Calculated properties

At the DFT-r2SCAN level, Cu3ScO3 (copper scandium oxide) (C2221) shows a formation energy of -1.6 eV/atom.
According to DFT-r2SCAN, Ta2VNi6Ga3 intermetallic (Cmcm) has a formation energy of -0.4 eV/atom.